{"compound": "the reaction N(CH3)2* + NH3* → HN(CH3)2* + NH2* on Mo(321)", "method": "RPBE//rev-vdW-DF2", "remark": "not checked against measurements", "surface reaction energy ΔE, each adsorbate in its own cell [eV]": -0.14}
{"compound": "hydroxylated m-ZrO2(-111) slab carrying 4.5 bridging OH per nm²", "system": "reaction [C4H8O]H* + Ru(EtCp)2 → [C4H8O]Ru(EtCp)* + EtCpH (Ru(EtCp)2 = bis(ethylcyclopentadienyl)ruthenium) at a full inhibitor layer of butanal (bound by butanal + H* → C4H9O*; 3.0 per nm²), surface cell area 1.33 nm², p = 10 Pa", "method": "transition-state theory on optB88-vdW//r²SCAN+rVV10", "remark": "not checked against measurements; the separated products may be too high; with estimated vibrations", "Ea for desorption of the gaseous product (Arrhenius, 250 °C) [eV]": 0.44, "base-10 logarithm of the product desorption rate constant in s⁻¹ at 250 °C": 12.1}
{"compound": "superlattice of alternating (110) layers of rock-salt MgO and BeO", "system": "1:1 cation-layer sequence, relaxed to zero stress, P21, apc ≤ bpc", "method": "r²SCAN+rVV10", "remark": "not checked against measurements; the rock-salt cell is probably only metastable", "mean Mg polar displacement along the a axis [angstrom]": 0.155, "polar displacement parallel to b averaged over magnesium sites [angstrom]": 0.000, "polar displacement parallel to c averaged over magnesium sites [angstrom]": 0.000, "formal-charge ionic polarization [μC/cm²]": 57.5}
{"compound": "BH2OC(CF3)(CHC(CF3)(O))/Ru(0001)", "method": "r²SCAN+rVV10//rev-vdW-DF2", "remark": "the same calculation in rev-vdW-DF2 missed its lab check on binding energies", "harmonic free energy of adsorption at 10 Pa and 200 °C [eV]": -2.53, "harmonic free energy of adsorption at 10 Pa and 300 °C [eV]": -2.22, "harmonic free energy of adsorption at 10 Pa and 400 °C [eV]": -1.91}
{"compound": "bcc Mg", "method": "DFT-HSE06", "remark": "not checked against measurements; the lattice has imaginary phonons at 295 K in one or more functionals", "SF, summed over both spins [Å⁻²]": 35.3, "⟨vF⟩ [×10⁵ m/s]": 13.9, "N(EF) [states/(eV atom)]": 0.367}
{"compound": "first transition state in the aqueous oxidation of the Ge-H bond of Ge(SiH3)F2-H (a cluster model of SiGe) by peracetic acid", "system": "3 further explicit waters, etchant at 1 mol/L, multistep oxidation; at this point: Ge-O forms and H transfer", "method": "ωB97M-V/SMD//B3LYP-D4", "Wiberg bond index (WBI) for the Ge-H bond to the departing group": 0.90, "IAO partial charge of the central Ge [e]": 1.09, "charge of the departing H atom in the intrinsic atomic orbital basis [e]": -0.09, "Wiberg bond index (WBI) for the incipient Ge–O bond": 0.26}
{"compound": "amorphous SiOₓ with x = 1.5 (modelled as Si44O66)", "system": "reaction Si-O + HF → Si-F + H-O of one molecule with one Si-O bond, at one 1.66 Å bond picked for a low transition state, with the attacked Si bonded to 3 O and 1 Si, and the leaving O to 2 Si at an angle of 121° to the bond", "method": "rev-vdW-DF2 on r²SCAN+rVV10 geometries", "remark": "the same calculation in r2SCAN+rVV10 missed its lab check on reaction energies; the glass is a bond-switching model", "net reaction energy E_rxn (reference: molecule in vacuum and empty glass matrix, negative values favorable) [eV]": -0.22}
{"compound": "the gas-phase dissociation Ta(CF3)F4⁺ → Ta(CF3)F3⁺ (rearranged) + F", "method": "ωB97M-V//ωB97X-D3(BJ)", "remark": "not checked against measurements", "reaction energy for dissociation at 0 K [eV]": 2.76}
{"compound": "gaseous SnH2(vinyl)", "system": "name: dihydrido(vinyl)tin", "method": "r²SCAN-D4//ωB97X-D3(BJ)", "remark": "not checked against measurements", "vertical ionisation energy (VIE) [eV]": 7.80, "adiabatic ionization potential [eV]": 7.10, "EA_vert [eV]": 1.20, "electron affinity E(optimized neutral) − E(optimized anion) [eV]": 1.82, "vertical electron detachment energy of the anion [eV]": 2.30}
{"compound": "B-Ta2O5", "space_group": "#15", "system": "As-for-O substitution, site 8f (2 × Ta, mean bond length 1.92 Å)", "method": "DFT-r2SCAN", "nearest-neighbour As–O distance, charge state +5 [angstrom]": 1.70, "As dopant offset from the lattice site at q = +5 [angstrom]": 1.41, "nearest-neighbour As–O distance, charge state +3 [angstrom]": 1.79, "As dopant offset from the lattice site at q = +3 [angstrom]": 1.23, "nearest-neighbour As–Ta distance, charge state -1 [angstrom]": 2.33, "As dopant offset from the lattice site at q = -1 [angstrom]": 0.87}
{"compound": "β-Si3N4(0001) bearing 6.0 NH2 groups and 6.0 NH groups per nm²", "system": "reaction N-Hf(NH2)2(NEtMe)* + NH3 → N-Hf(NH2)3* + HNEtMe (co-reactant's ligand exchange; following N-H* + Hf(NEtMe)4 → N-Hf(NEtMe)3* + HNEtMe and then N-Hf(NEtMe)3* + NH3 → N-Hf(NH2)(NEtMe)2* + HNEtMe and then N-Hf(NH2)(NEtMe)2* + NH3 → N-Hf(NH2)2(NEtMe)* + HNEtMe; the grafted Hf is bonded to one NH and one NH2 of the surface), surface supercell of 1.50 nm²", "method": "HSE06-D3(BJ)//r²SCAN+rVV10", "remark": "not checked against measurements", "adsorption energy before reaction, E(adsorbed) − E(separated) [eV]": -0.60, "energy change on going from the separated reactants to the separated products [eV]": 0.21, "E(separated products, best site found) − E(separated reactants) [eV]": 0.16, "energy of the adsorbed products relative to the separated reactants, before desorption [eV]": -0.15, "E_des of the gaseous product [eV]": 0.36}
{"compound": "bare C54-TiSi2(001)", "system": "MoCl5 adsorbed on a full inhibitor layer of acetylacetone (enol) (bound by Hacac → C5H7O2* + H*; 2.6 per nm²), 1.57 nm² cell", "method": "optB88-vdW//r²SCAN+rVV10", "remark": "not checked against measurements; the adsorbed precursor is ionized, so this holds only at about one per cell; the slab has a lower form", "energy change on adsorption of the intact molecule (negative if bound) [eV]": -2.06}
{"compound": "C dangling bond (three Si back bonds) near the interface of SiO2 with the polar faces of 4H-SiC", "system": "0.8 Å into the 4H-SiC from interface 2, the C face, (000-1), of 4H-SiC against SiO2, total charge 0, reaction: C-H + HF → C-F + H2", "method": "r²SCAN + transition-state theory with a kT/h prefactor", "remark": "one path at one site in one model; not checked against measurements", "log₁₀ of the forward reaction rate (s⁻¹) including zero-point energy at 125 °C": -51.2, "log₁₀ of the forward reaction rate (s⁻¹) including zero-point energy at 400 °C": -24.8, "log10(k_rev/s⁻¹) with zero-point energy correction at 125 °C": -26.0, "log10(k_rev/s⁻¹) with zero-point energy correction at 400 °C": -9.8}
{"compound": "(01-12) InF3", "system": "ligand transfer F* + GeCl4 → Cl* + GeFCl3, which hands Cl to a top In atom (originally bonded to 6 F), cell area 1.17 nm²", "method": "transition-state theory on ωB97M-V//r²SCAN+rVV10", "remark": "r2SCAN+rVV10 missed its lab check on barriers", "common logarithm of the reaction frequency per free site in s⁻¹ at 150 °C, gas supplied at 1 Torr": 2.2, "common logarithm of the reaction frequency per free site in s⁻¹ at 250 °C, gas supplied at 1 Torr": 2.0, "common logarithm of the reaction frequency per free site in s⁻¹ at 350 °C, gas supplied at 1 Torr": 1.9, "log10 of the rate constant (s⁻¹) from the adsorbed state at 150 °C": 9.4, "log10 of the rate constant (s⁻¹) from the adsorbed state at 250 °C": 10.1, "log10 of the rate constant (s⁻¹) from the adsorbed state at 350 °C": 10.5}
{"compound": "amorphous In-Ga oxide (In:Ga = 1:5)", "system": "O atom (bonded to 3 Ga at 1.83 to 2.05 Å), defect-free, quenched sample 2", "method": "LAK on r²SCAN geometries", "remark": "such values missed their lab check; a learned potential made the glass", "¹⁷O C_Q [MHz]": 5.39}
{"compound": "Sc3TlB", "space_group": "#221", "system": "r2SCAN-relaxed structure", "method": "HSE06 + Boltzmann transport with a constant mean free path", "remark": "the same calculation in r2SCAN missed its lab check", "normal Hall coefficient at 295 K (low field, negative for n-type conduction) [×10⁻¹⁰ m³/C]": 5.90}